RhMnSe2 (Pmm2), absolute temperature 300 K by r2SCAN+rVV10 -> median velocity of phonons carrying heat along the best-conducting direction 1.5 km/s, τ_median of heat carriers along the axis of largest κ 13 ps
Nb2CaO4 (Pbcm), absolute temperature 300 K by DFT-r2SCAN -> median group velocity of heat-carrying phonons along the direction of lowest thermal conductivity 3.1 km/s, median heat-carrier lifetime in the least thermally conductive direction 22 ps